Relaxed structures from a DFT study of these cases:
- an O vacancy with added F near the interface of amorphous HfO2 on amorphous SiO2
- an O vacancy near the interface of amorphous HfO2 on amorphous SiO2

They can include metastable forms and reference structures, such as a clean host or a free molecule. Learned potentials proposed many of the starting structures, and made any amorphous part.

A periodic cell (Hf40O149Si35, charge +2), relaxed in r2SCAN:
224
Lattice="11 0 0 0 11 0 0 0 24.3671" pbc="T T T"
O 7.016 3.643 0.112
Hf 8.01 7.348 0.102
Si 8.008 2.342 0.187
Hf 3.255 10.718 0.265
O 0.804 8.594 0.496
O 1.162 3.288 0.572
O 7.063 1.196 0.921
Hf 4.312 7.558 0.934
O 9.32 2.793 1.075
Hf 10.581 4.653 1.125
O 6.227 8.022 1.241
Hf 10.783 10.198 1.239
O 1.521 0.226 1.335
O 8.694 5.748 1.333
O 9.037 8.647 1.422
Hf 7.303 10.067 1.511
O 3.929 0.83 1.886
O 3.388 9.235 1.895
O 9.122 0.128 1.996
Hf 2.218 2.124 2.063
O 0.549 5.942 2.337
O 4.178 3.285 2.411
O 3.377 6.665 2.494
Hf 5.658 1.889 2.628
O 7.387 2.922 2.931
O 5.819 10.759 2.896
O 0.264 1.726 3.033
Hf 7.803 4.904 2.996
O 0.196 9.07 2.99
Hf 9.276 1.89 3.095
O 9.774 4.157 3.219
Hf 1.632 7.612 3.263
O 7.603 9.19 3.346
O 1.804 3.71 3.365
O 5.85 5.402 3.462
Hf 9.346 8.245 3.478
Hf 3.666 10.452 3.515
Hf 3.794 4.917 3.578
O 2.569 1.067 3.965
O 8.214 6.608 4.083
Hf 0.318 5.025 4.349
O 8.208 0.584 4.373
O 2.711 8.783 4.512
O 5.401 1.668 4.591
O 10.858 7.089 4.554
O 2.14 6.019 4.654
Hf 6.647 10.155 4.83
Hf 1.099 2.019 4.997
O 9.943 2.354 5.198
O 4.656 10.212 5.215
O 3.877 3.898 5.341
O 7.504 4.387 5.298
Hf 6.495 6.26 5.36
O 6.115 8.228 5.367
O 9.267 8.983 5.42
O 0.266 0.193 5.635
O 4.476 6.311 5.615
O 1.236 3.894 5.81
Hf 9.199 0.358 6.099
O 10.081 5.262 6.076
Hf 4.121 8.381 6.135
Hf 4.437 2.165 6.252
Hf 9.811 7.271 6.404
Hf 8.889 3.634 6.453
O 2.424 1.642 6.62
Hf 2.746 5.191 6.598
O 7.306 10.613 6.707
O 7.856 6.634 6.959
Hf 0.879 10.058 7.122
O 8.342 1.823 7.166
O 0.485 8.04 7.229
O 2.829 9.777 7.22
O 4.875 0.567 7.505
O 5.911 2.854 7.537
O 3.137 7.045 7.535
O 9.873 10.317 7.763
O 5.054 8.755 7.93
O 3.369 3.701 7.97
O 1.195 5.501 8.014
O 0 2.943 8.052
Hf 6.757 0.931 8.193
O 8.713 4.188 8.439
O 5.56 5.72 8.362
Hf 1.812 2.217 8.493
O 1.038 0.316 8.689
Hf 7.628 5.96 8.877
Hf 1.634 7.342 8.941
Hf 3.927 10.391 8.883
Hf 10.725 4.599 9.14
O 9.617 6.533 9.068
Hf 5.106 3.857 9.175
Hf 4.716 7.391 9.337
O 8.414 0.987 9.629
O 3.36 1.32 9.555
O 3.064 8.674 9.63
O 6.031 10.457 9.611
O 0.318 8.836 9.734
Hf 10.172 10.689 9.727
O 6.828 7.598 9.77
O 5.974 2.135 10.043
O 3.247 6.137 10.039
O 6.871 4.524 10.174
O 1.325 3.505 10.29
Hf 8.016 2.839 10.442
O 0.724 6.113 10.492
O 8.954 9.283 10.696
Hf 6.961 9.261 10.828
O 3.953 3.735 10.918
O 9.802 3.713 10.852
Hf 10.201 7.551 10.875
O 10.859 0.914 11.081
O 5.023 8.365 11.336
Hf 4.156 1.723 11.417
Hf 2.366 4.994 11.372
O 3.913 10.668 11.458
Hf 0.185 2.611 11.909
O 8.706 6.577 11.875
O 8.04 2.233 12.31
Si 4.111 9.316 12.319
O 2.357 2.032 12.396
O 0.201 7.77 12.531
O 7.158 10.694 12.64
O 5.493 1.722 12.895
O 0.868 4.399 13.011
O 3.353 5.769 13.02
O 7.124 8.232 12.972
Si 7.019 1.326 13.134
O 2.813 8.688 13.057
Si 8.191 7.016 13.317
O 5.056 9.622 13.655
O 0.288 1.936 13.81
Si 6.641 9.567 13.765
Si 1.832 1.503 13.882
O 2.019 10.932 13.988
Si 10.926 7.624 14.098
O 7.424 5.88 14.189
O 9.308 7.689 14.277
O 9.54 4.351 14.405
Si 4.048 5.557 14.375
Si 2.163 9.398 14.389
Si 0.16 4.665 14.488
O 4.908 4.269 14.634
O 7.44 1.265 14.691
O 0.44 6.239 14.743
O 0.729 8.811 14.826
O 2.8 2.203 14.962
Si 8.258 4.92 15.231
O 7.341 9.738 15.176
O 3.965 6.546 15.6
O 3.139 9.271 15.661
Si 7.802 0.175 15.828
O 7.186 3.835 15.807
O 0.683 3.974 15.859
Si 5.599 3.78 16.073
O 9.349 0.19 16.229
O 4.98 2.339 16.409
Si 3.39 2.007 16.458
O 8.813 5.783 16.465
O 0.455 1.539 16.927
O 3.103 0.545 17.014
O 6.923 0.381 17.144
Si 3.347 9.97 17.091
Si 0.963 3.075 17.181
O 5.03 4.796 17.199
Si 4.537 6.339 17.164
O 2.574 3.057 17.381
O 5.858 7.209 17.376
Si 10.162 0.755 17.514
O 4.869 9.765 17.541
Si 9.027 5.806 18.061
O 3.399 6.78 18.192
O 2.397 9.255 18.175
Si 6.196 10.386 18.178
O 9.295 1.839 18.355
O 10.451 6.456 18.419
O 0.264 3.564 18.557
O 7.113 9.114 18.562
O 10.469 10.562 18.551
O 8.784 4.334 18.654
Si 6.67 7.577 18.741
O 7.985 6.718 18.826
Si 9.785 3.177 19.13
Si 2.717 7.971 19.104
O 5.954 0.22 19.521
O 1.399 7.392 19.744
Si 10.825 7.154 19.834
O 5.861 7.188 20.076
O 10.062 8.557 20.132
Si 9.971 10.164 20.051
O 3.669 8.454 20.324
O 8.472 10.688 20.372
Si 7.078 0.462 20.658
O 7.304 2.048 20.744
O 9.716 2.997 20.742
O 10.49 6.123 21.047
O 10.96 10.886 21.118
Si 4.737 7.574 21.172
Si 8.368 2.861 21.642
O 3.962 6.27 21.735
O 7.751 4.3 22.027
O 6.414 10.953 22.028
O 5.461 8.474 22.317
O 1.01 7.515 22.522
Si 0.429 0.295 22.6
O 0.964 1.841 22.613
Si 10.647 6.569 22.605
O 5.161 4.173 22.712
O 2.565 4.089 22.778
Si 3.85 5.115 22.895
O 8.553 2.041 23.046
Si 6.137 9.76 23.042
O 1.737 10.255 22.962
O 9.379 7.419 23.083
Si 6.646 4.589 23.186
Si 1.926 2.795 23.527
Si 1.616 8.623 23.489
O 6.714 6.125 23.601
O 10.805 5.357 23.677
O 3.198 8.565 23.845
O 7.5 9.366 23.841
O 10.404 10.927 23.765
O 3.021 1.783 24.182
O 3.887 5.883 24.311
O 5.206 10.315 24.257

A periodic cell (Hf40O149Si35, charge +1, net moment 1 μB), relaxed in r2SCAN:
224
Lattice="11 0 0 0 11 0 0 0 24.3671" pbc="T T T"
O 7.048 3.749 0.063
Hf 8.029 7.427 0.105
Si 8.002 2.435 0.197
Hf 3.33 10.794 0.27
O 0.834 8.714 0.541
O 1.187 3.333 0.585
O 7.034 1.319 0.937
Hf 4.339 7.599 0.929
O 9.313 2.882 1.085
Hf 10.614 4.684 1.177
O 6.238 8.103 1.167
O 1.596 0.308 1.294
O 9.053 8.803 1.33
Hf 10.813 10.365 1.279
Hf 7.291 10.169 1.436
O 8.704 5.947 1.517
O 9.072 0.221 1.932
O 3.997 0.927 1.893
O 3.475 9.328 1.893
Hf 2.245 2.162 2.075
O 0.655 5.956 2.304
O 4.202 3.417 2.524
O 3.444 6.742 2.516
Hf 5.679 2.002 2.711
O 5.87 10.84 2.917
O 0.227 1.63 2.956
O 7.397 3.067 2.986
O 0.19 9.168 2.957
Hf 9.271 1.954 3.086
O 9.829 4.206 3.234
Hf 7.892 5.036 3.219
Hf 1.646 7.705 3.235
O 7.555 9.158 3.227
Hf 9.336 8.291 3.346
O 1.661 3.617 3.426
Hf 3.748 10.518 3.522
Hf 3.959 5.088 3.706
O 5.957 5.519 3.676
O 2.575 1.079 3.936
O 8.198 0.633 4.314
Hf 0.396 5.077 4.34
O 8.353 6.708 4.337
O 10.937 7.19 4.418
O 2.714 8.859 4.504
O 5.348 1.736 4.638
O 2.189 6.066 4.647
Hf 6.726 10.09 4.817
Hf 1.131 2.07 4.962
O 9.999 2.382 5.173
O 9.239 9.142 5.239
O 4.738 10.183 5.208
O 3.852 3.933 5.378
O 6.18 8.183 5.443
O 7.657 4.466 5.468
O 0.288 0.225 5.55
O 4.467 6.331 5.623
Hf 6.528 6.24 5.718
O 1.234 3.938 5.851
Hf 9.211 0.422 6.031
O 10.176 5.387 6.013
Hf 4.13 8.394 6.149
Hf 9.819 7.395 6.19
Hf 4.436 2.223 6.338
O 2.41 1.656 6.616
Hf 9.125 3.678 6.563
Hf 2.715 5.212 6.64
O 7.33 10.684 6.667
O 8.367 1.895 7.126
O 8.089 6.829 7.093
Hf 0.907 10.145 7.057
O 0.416 8.123 7.22
O 2.826 9.734 7.332
O 4.886 0.573 7.519
O 3.117 7.062 7.515
O 5.885 2.901 7.61
O 9.894 10.35 7.651
O 5.098 8.731 7.895
O 3.365 3.718 7.981
O 0.026 3.053 8.086
O 1.152 5.597 8.066
O 5.788 5.76 8.063
Hf 6.777 0.98 8.193
Hf 1.835 2.24 8.516
O 8.86 4.31 8.475
O 0.966 0.394 8.622
Hf 7.733 6.002 8.926
Hf 1.634 7.468 8.901
Hf 4.058 10.362 8.949
Hf 5.083 3.994 9.252
Hf 10.823 4.657 9.33
Hf 4.874 7.364 9.338
O 3.342 1.276 9.536
O 6.132 10.432 9.54
O 8.456 1.143 9.589
Hf 10.13 10.841 9.614
O 3.204 8.531 9.712
O 9.577 6.401 9.783
O 6.895 7.554 9.794
O 0.387 8.892 9.828
O 3.773 5.787 9.944
O 5.96 2.182 10.068
O 6.863 4.596 10.18
O 1.381 3.534 10.317
O 9.009 9.343 10.368
O 1.047 6.272 10.544
Hf 7.979 2.885 10.553
O 9.829 3.666 10.934
Hf 7.095 9.305 10.942
O 3.988 3.636 11.033
O 10.88 0.876 11.076
Hf 10.229 7.812 11.056
O 4.013 10.59 11.281
Hf 4.244 1.674 11.412
Hf 2.538 5.053 11.425
O 5.217 8.309 11.372
Hf 0.267 2.568 11.9
O 7.281 10.805 12.148
Si 4.285 9.32 12.231
O 2.378 1.831 12.333
O 7.9 2.354 12.401
O 8.379 8.001 12.445
O 0.217 7.707 12.744
Si 7.029 1.129 13.02
O 5.474 1.563 12.957
O 0.959 4.314 12.999
O 3.328 5.906 13.011
O 2.963 8.713 12.968
O 5.182 9.774 13.544
Si 1.866 1.417 13.838
O 0.316 1.811 13.766
Si 8.34 7.828 14.055
O 2.068 10.858 14.131
O 9.558 4.391 14.197
Si 4.207 6.017 14.335
O 5.226 7.309 14.274
Si 0.192 7.556 14.335
Si 0.191 4.561 14.44
Si 2.428 9.345 14.352
O 7.623 0.802 14.494
O 4.984 4.612 14.546
O 7.777 6.359 14.483
O 0.525 6.085 14.839
O 9.734 8.031 14.828
O 7.498 9.108 14.784
O 2.814 2.214 14.856
Si 5.381 8.82 14.853
O 1.248 8.55 15.034
Si 8.396 5.006 15.17
O 3.651 9.257 15.543
Si 7.873 10.616 15.522
O 7.197 3.998 15.646
O 3.405 6.301 15.737
O 0.581 3.734 15.775
Si 5.59 3.954 15.904
O 4.992 2.469 16.227
Si 3.437 2.013 16.326
O 9.295 10.781 16.262
O 9.214 5.406 16.497
O 6.731 10.757 16.638
O 3.19 0.478 16.779
O 0.37 1.328 16.878
Si 0.89 2.874 17.097
Si 3.448 9.943 17.101
O 5.024 4.826 17.171
Si 4.13 6.181 17.187
O 2.504 2.888 17.325
O 5.221 7.371 17.435
Si 10.065 0.566 17.47
O 2.383 9.025 17.868
Si 8.873 5.653 18.041
O 4.736 9.891 18.007
O 7.457 6.364 18.149
Si 6.282 10.26 18.09
O 9.182 1.722 18.228
O 3.036 6.437 18.345
O 0.169 3.404 18.456
O 10.029 6.594 18.614
Si 6.379 7.428 18.589
O 7.044 8.911 18.552
O 10.416 10.484 18.619
O 8.709 4.254 18.816
Si 2.558 7.855 19.014
Si 9.707 3.025 19.071
O 6.432 0.427 19.151
O 1.146 7.63 19.674
Si 10.627 7.239 19.949
O 5.826 7.061 20.059
O 3.586 8.354 20.172
Si 9.994 10.201 20.164
O 9.872 8.608 20.365
Si 7.133 0.539 20.587
O 8.58 10.849 20.553
O 9.704 2.797 20.688
O 7.206 2.115 20.856
O 10.506 6.155 21.146
Si 4.662 7.543 21.089
O 0.104 10.894 21.119
Si 8.392 2.858 21.654
O 3.869 6.287 21.715
O 6.25 10.841 21.73
O 7.866 4.345 22
O 5.367 8.465 22.232
Si 0.511 0.347 22.608
O 1.028 1.897 22.613
O 5.233 4.266 22.624
O 1.066 7.559 22.586
Si 10.696 6.63 22.687
O 2.608 4.135 22.799
Si 3.894 5.152 22.884
Si 6.1 9.758 22.901
O 1.814 10.316 22.983
O 8.568 2.069 23.076
Si 6.719 4.668 23.115
O 9.453 7.511 23.151
Si 1.97 2.848 23.548
O 6.809 6.205 23.512
Si 1.648 8.697 23.539
O 10.809 5.404 23.739
O 7.469 9.412 23.714
O 10.466 10.998 23.757
O 3.229 8.61 23.881
O 5.242 10.419 24.123
O 3.086 1.863 24.193
O 3.983 5.914 24.302

A periodic cell (Hf40O149Si35, charge +2), relaxed in r2SCAN:
224
Lattice="11 0 0 0 11 0 0 0 24.3671" pbc="T T T"
O 7.06 3.752 0.111
Hf 8.065 7.428 0.098
Si 8.014 2.432 0.224
Hf 3.361 10.788 0.24
O 0.858 8.718 0.54
O 1.229 3.316 0.575
O 7.04 1.309 0.941
Hf 4.376 7.6 0.902
O 9.34 2.869 1.092
Hf 10.654 4.664 1.153
O 6.275 8.115 1.17
O 1.643 0.296 1.276
O 9.074 8.795 1.327
Hf 10.844 10.383 1.302
Hf 7.299 10.149 1.426
O 8.757 5.928 1.487
O 9.076 0.207 1.93
O 4.024 0.916 1.876
O 3.502 9.311 1.862
Hf 2.273 2.138 2.062
O 0.708 5.917 2.284
O 4.22 3.405 2.519
O 3.484 6.729 2.486
Hf 5.7 1.989 2.695
O 0.237 1.536 2.941
O 5.883 10.823 2.905
O 7.423 3.049 2.976
O 0.222 9.155 2.954
Hf 9.295 1.927 3.087
O 9.861 4.184 3.223
Hf 7.938 5.011 3.166
Hf 1.669 7.674 3.199
O 7.587 9.166 3.234
Hf 9.363 8.292 3.338
O 1.635 3.549 3.42
Hf 3.768 10.491 3.495
O 6.012 5.522 3.618
Hf 4.025 5.097 3.675
O 2.603 1.052 3.925
O 8.223 0.62 4.327
Hf 0.435 5.036 4.324
O 8.378 6.691 4.313
O 10.962 7.148 4.382
O 2.765 8.811 4.465
O 5.408 1.709 4.632
O 2.231 6.027 4.619
Hf 6.733 10.109 4.804
Hf 1.158 2.024 4.957
O 10.032 2.355 5.165
O 9.291 9.122 5.24
O 4.74 10.185 5.202
O 3.905 3.903 5.344
O 7.674 4.444 5.441
O 6.204 8.189 5.405
O 0.317 0.193 5.599
O 4.531 6.303 5.566
Hf 6.591 6.244 5.651
O 1.286 3.902 5.846
Hf 9.236 0.383 6.04
O 10.214 5.343 6.003
Hf 4.17 8.372 6.095
Hf 9.856 7.357 6.155
Hf 4.487 2.2 6.319
Hf 9.127 3.649 6.533
O 2.455 1.632 6.608
Hf 2.772 5.163 6.589
O 7.348 10.661 6.667
O 8.414 1.86 7.146
O 8.119 6.813 7.064
Hf 0.893 10.118 7.123
O 0.452 8.072 7.176
O 3.201 7.016 7.449
O 2.813 9.664 7.356
O 4.918 0.552 7.513
O 5.935 2.87 7.604
O 9.879 10.309 7.698
O 5.132 8.719 7.853
O 3.425 3.7 7.957
O 0.058 3.047 8.079
O 1.234 5.564 8.083
O 5.838 5.747 8.069
Hf 6.807 0.933 8.205
O 8.899 4.31 8.441
Hf 1.873 2.237 8.479
O 0.941 0.434 8.634
Hf 1.748 7.459 8.779
Hf 7.787 5.995 8.902
Hf 4.099 10.337 8.929
Hf 5.142 3.985 9.216
Hf 10.843 4.634 9.289
Hf 4.96 7.362 9.298
O 3.361 1.265 9.507
O 8.475 1.131 9.618
O 6.139 10.395 9.558
O 9.639 6.409 9.741
O 3.275 8.495 9.697
O 0.518 8.942 9.693
Hf 10.126 10.86 9.65
O 6.971 7.564 9.778
O 3.821 5.792 9.908
O 5.988 2.172 10.074
O 6.919 4.585 10.169
O 1.409 3.574 10.325
O 1.128 6.38 10.545
O 9.126 9.294 10.531
Hf 7.994 2.875 10.591
O 9.848 3.662 10.922
Hf 10.491 7.803 10.909
O 4.027 3.634 10.994
Hf 7.156 9.242 11.026
O 10.896 0.912 11.088
O 3.95 10.573 11.248
Hf 2.603 5.068 11.349
O 5.222 8.274 11.335
Hf 4.257 1.669 11.361
Hf 0.305 2.601 11.915
Si 4.252 9.28 12.132
O 7.28 10.874 12.068
O 2.414 1.879 12.328
O 7.865 2.396 12.462
O 7.869 8.106 12.694
O 0.017 7.917 12.785
Si 6.986 1.14 12.992
O 5.428 1.544 12.959
O 0.891 4.375 13.024
O 3.351 5.867 12.994
O 2.988 8.644 12.973
O 5.191 9.749 13.438
Si 1.92 1.42 13.822
O 0.363 1.763 13.759
O 2.243 10.862 14.1
O 9.496 4.346 14.24
Si 8.117 7.81 14.221
Si 4.181 5.952 14.339
O 5.235 7.244 14.318
Si 2.466 9.331 14.332
Si 0.118 4.644 14.442
Si 0.016 7.726 14.371
O 7.513 0.7 14.478
O 4.966 4.565 14.584
O 7.748 6.313 14.684
Si 5.36 8.778 14.687
O 0.279 6.218 14.811
O 2.812 2.233 14.874
O 9.538 8.244 14.871
O 1.225 8.622 15.022
O 7.039 9.005 15.115
Si 8.369 4.914 15.269
O 3.87 9.234 15.539
O 7.159 3.908 15.711
O 3.362 6.287 15.719
Si 7.603 10.691 15.671
O 0.601 3.841 15.766
Si 5.552 3.929 15.963
O 4.915 2.477 16.339
Si 3.366 1.993 16.361
O 8.983 10.803 16.463
O 9.214 5.253 16.592
O 6.348 10.857 16.646
O 3.153 0.418 16.728
O 0.147 1.403 16.812
Si 0.774 2.91 17.07
Si 3.472 9.925 17.146
O 5.029 4.881 17.188
Si 4.115 6.216 17.163
O 5.184 7.466 17.325
O 2.378 2.798 17.357
Si 9.911 0.64 17.541
O 2.388 8.942 17.771
O 7.42 6.438 18.026
Si 8.818 5.672 18.087
O 4.621 9.955 18.232
Si 6.164 10.35 18.177
O 9.064 1.799 18.317
O 0.065 3.465 18.427
O 3.057 6.429 18.353
Si 6.35 7.502 18.497
O 7.002 8.996 18.451
O 9.95 6.66 18.615
O 10.382 10.567 18.648
O 8.629 4.34 18.965
Si 2.536 7.837 19.003
Si 9.643 3.099 19.134
O 6.45 0.513 19.191
O 1.101 7.651 19.606
Si 10.593 7.271 19.946
O 5.794 7.132 19.956
O 3.527 8.346 20.181
Si 9.984 10.239 20.197
O 9.857 8.645 20.373
Si 7.141 0.6 20.643
O 8.571 10.883 20.597
O 9.723 2.841 20.74
O 7.22 2.174 20.901
O 10.518 6.168 21.123
Si 4.659 7.555 21.054
O 0.109 10.908 21.136
Si 8.414 2.898 21.709
O 3.925 6.265 21.673
O 6.238 10.879 21.75
O 7.904 4.383 22.074
O 5.391 8.478 22.176
Si 0.531 0.354 22.625
O 1.051 1.9 22.608
O 5.261 4.254 22.643
O 1.086 7.56 22.572
Si 10.727 6.616 22.673
O 2.635 4.129 22.773
Si 3.918 5.147 22.865
Si 6.125 9.751 22.89
O 1.831 10.315 22.976
O 8.577 2.07 23.103
O 9.476 7.485 23.137
Si 6.728 4.677 23.168
Si 2.009 2.842 23.531
Si 1.667 8.695 23.535
O 6.785 6.216 23.563
O 10.854 5.383 23.713
O 7.502 9.395 23.679
O 10.492 0.011 23.778
O 3.254 8.608 23.851
O 5.283 10.381 24.139
O 3.127 1.851 24.163
O 3.981 5.925 24.272

A periodic cell (Hf40O149Si35), relaxed in r2SCAN:
224
Lattice="11 0 0 0 11 0 0 0 24.3671" pbc="T T T"
O 7.026 3.757 0.056
Hf 8.033 7.432 0.103
Si 7.976 2.44 0.191
Hf 3.345 10.797 0.26
O 1.179 3.32 0.58
O 0.843 8.748 0.588
O 7.005 1.331 0.935
Hf 4.339 7.601 0.93
O 9.288 2.881 1.08
Hf 10.597 4.672 1.167
O 6.237 8.1 1.161
O 1.628 0.307 1.282
O 9.049 8.807 1.329
Hf 10.815 10.424 1.336
Hf 7.265 10.165 1.429
O 8.699 5.957 1.529
O 9.023 0.219 1.926
O 4 0.934 1.89
O 3.499 9.337 1.885
Hf 2.24 2.152 2.067
O 0.65 5.936 2.287
O 4.172 3.424 2.539
O 3.438 6.752 2.516
Hf 5.658 2.006 2.72
O 0.176 1.523 2.906
O 5.86 10.839 2.924
O 7.374 3.073 2.991
O 0.17 9.183 2.977
Hf 9.237 1.942 3.085
O 9.811 4.191 3.223
Hf 7.885 5.039 3.237
Hf 1.621 7.7 3.224
O 7.529 9.139 3.217
Hf 9.317 8.285 3.333
O 1.568 3.553 3.411
Hf 3.745 10.513 3.521
Hf 3.971 5.111 3.719
O 5.955 5.53 3.685
O 2.548 1.062 3.918
O 8.171 0.621 4.312
Hf 0.381 5.057 4.328
O 8.351 6.707 4.35
O 10.924 7.178 4.394
O 2.706 8.845 4.484
O 5.314 1.728 4.64
O 2.174 6.043 4.626
Hf 6.713 10.063 4.818
Hf 1.108 2.039 4.957
O 9.985 2.359 5.148
O 9.209 9.137 5.228
O 4.725 10.169 5.209
O 3.831 3.917 5.365
O 7.65 4.464 5.468
O 6.16 8.161 5.451
O 0.268 0.2 5.558
O 4.447 6.314 5.621
O 1.219 3.916 5.833
Hf 6.511 6.223 5.762
Hf 9.19 0.399 6.029
O 10.161 5.375 5.991
Hf 9.796 7.381 6.171
Hf 4.104 8.384 6.156
Hf 4.414 2.214 6.349
O 2.385 1.636 6.602
Hf 9.126 3.658 6.565
Hf 2.688 5.192 6.634
O 7.306 10.669 6.664
O 8.349 1.881 7.115
O 8.083 6.837 7.103
Hf 0.879 10.13 7.078
O 0.389 8.108 7.203
O 2.803 9.734 7.328
O 4.867 0.56 7.533
O 3.066 7.052 7.483
O 5.868 2.889 7.608
O 9.857 10.324 7.648
O 5.073 8.712 7.898
O 10.992 3.04 8.04
O 3.348 3.692 7.965
O 1.121 5.569 8.041
O 5.79 5.756 8.033
Hf 6.76 0.959 8.202
O 8.847 4.328 8.443
Hf 1.802 2.216 8.505
O 0.906 0.394 8.631
Hf 7.717 6.007 8.939
Hf 1.595 7.446 8.892
Hf 4.057 10.335 8.967
Hf 5.057 3.972 9.258
Hf 10.791 4.633 9.315
Hf 4.857 7.345 9.352
O 3.296 1.242 9.53
O 8.431 1.141 9.588
O 6.142 10.41 9.556
Hf 10.069 10.804 9.624
O 3.162 8.501 9.683
O 9.558 6.368 9.812
O 6.888 7.55 9.812
O 0.342 8.863 9.813
O 3.775 5.746 9.93
O 5.921 2.162 10.063
O 6.838 4.581 10.166
O 1.342 3.474 10.28
O 8.951 9.307 10.36
O 1.029 6.22 10.506
Hf 7.919 2.861 10.582
O 9.794 3.606 10.892
O 3.944 3.595 11.021
Hf 7.065 9.304 11.029
O 10.823 0.781 11.12
Hf 10.201 7.785 11.085
O 5.158 8.268 11.295
O 4.031 10.556 11.25
Hf 4.185 1.633 11.428
Hf 2.484 5.003 11.409
Hf 0.223 2.51 11.866
O 7.37 10.87 12.141
Si 4.291 9.284 12.228
O 2.32 1.762 12.348
O 7.822 2.417 12.44
O 8.468 7.967 12.455
O 0.278 7.615 12.715
O 5.434 1.513 12.941
O 0.898 4.251 12.926
O 3.166 5.821 13.028
O 2.926 8.813 12.953
Si 7.007 1.143 13.06
O 5.318 9.663 13.437
O 0.241 1.872 13.767
Si 1.772 1.394 13.863
O 5.071 7.263 14.009
Si 8.484 7.881 14.092
O 9.543 4.518 14.174
O 1.788 10.829 14.155
Si 4.126 5.995 14.297
Si 0.331 7.408 14.306
Si 0.184 4.501 14.407
Si 2.391 9.385 14.366
O 4.902 4.586 14.517
O 7.729 6.484 14.543
O 7.546 0.912 14.566
O 8.051 9.355 14.639
O 0.75 5.954 14.795
Si 5.518 8.665 14.81
O 2.781 2.139 14.861
O 9.876 7.731 14.866
O 1.322 8.433 15.029
Si 8.377 5.111 15.169
O 3.585 9.457 15.496
Si 8.1 10.729 15.501
O 7.178 4.08 15.594
O 3.444 6.349 15.748
O 0.489 3.669 15.768
Si 5.578 3.982 15.864
O 9.557 0.062 16.127
O 5.008 2.484 16.179
Si 3.449 2.06 16.331
O 9.213 5.418 16.512
O 7.157 10.689 16.792
O 3.196 0.591 16.936
O 0.558 1.387 17.066
Si 0.953 2.97 17.14
Si 3.49 10.024 17.05
O 5.029 4.835 17.15
Si 4.13 6.187 17.207
O 2.572 3.073 17.259
Si 10.177 0.662 17.492
O 5.2 7.34 17.601
O 4.872 9.917 17.785
O 2.474 9.09 17.883
Si 8.917 5.703 18.055
Si 6.387 10.233 18.095
O 7.501 6.401 18.196
O 9.288 1.811 18.256
O 2.977 6.439 18.323
O 0.245 3.531 18.501
O 10.098 6.647 18.589
O 10.381 10.501 18.606
Si 6.386 7.398 18.701
O 7.007 8.891 18.754
O 8.777 4.327 18.874
Si 2.603 7.892 18.989
Si 9.788 3.108 19.11
O 6.384 0.414 19.175
O 1.193 7.732 19.697
Si 10.68 7.287 19.934
O 3.675 8.345 20.135
O 5.874 6.953 20.173
Si 9.979 10.221 20.156
O 9.883 8.628 20.367
Si 7.12 0.557 20.582
O 8.566 10.863 20.556
O 9.742 2.843 20.726
O 7.229 2.138 20.828
O 10.557 6.183 21.121
Si 4.684 7.53 21.114
O 0.08 10.911 21.13
Si 8.4 2.877 21.65
O 3.827 6.324 21.759
O 6.26 10.893 21.77
O 7.863 4.359 22.004
O 5.368 8.491 22.242
Si 0.5 0.349 22.62
O 1.03 1.896 22.611
O 5.221 4.289 22.609
O 1.059 7.56 22.634
Si 10.695 6.624 22.676
O 2.598 4.141 22.803
Si 3.879 5.163 22.897
Si 6.114 9.775 22.906
O 1.805 10.316 22.988
O 8.548 2.076 23.071
Si 6.708 4.682 23.109
O 9.441 7.493 23.133
Si 1.97 2.846 23.545
O 6.796 6.215 23.518
Si 1.636 8.709 23.574
O 10.789 5.388 23.724
O 7.483 9.413 23.711
O 10.475 0.017 23.792
O 3.225 8.618 23.887
O 3.096 1.867 24.18
O 5.269 10.414 24.154
O 3.976 5.901 24.326
